Within r²SCAN+rVV10, CuGa₂Se₃Cl (space group #8) is found to have an electron effective mass along b of 0.16 m_0, an electron effective mass at 17° from the c axis of 0.25 m_0 and an electron mass in a direction 17° away from the perpendicular to the b–c plane of 0.30 m_0.
YSc₂Ga₆ (space group #191) was studied in r2SCAN, where its interband ε_2 at 0.5 eV equals 17, its interband ε_2 at 0.75 eV equals 27, its interband ε_2 at 1 eV equals 24, its interband ε_2 at 1.25 eV equals 22, its interband ε_2 at 1.5 eV equals 21 and its interband ε_2 at 2 eV equals 21.
Within HSE06, Cs₂HgPb (space group #63) is found to have a calculated E_g of 0.71 eV.
Ag₅SiO₄ (space group #58) was studied in r2SCAN, where its electron effective mass along c equals 0.57 m_0, its effective electron mass in the a direction equals 0.62 m_0 and its electron effective mass along b equals 0.75 m_0.